DFT-HSE06 predicts that CaYC$_{4}$ (Cmmm) (+3% strain applied along the [001] axis) has a calculated energy gap of 0.0 eV.

DFT-r2SCAN gives Mg$_{4}$CdO$_{5}$ (C2/m) a V/N of 10 Å3/atom.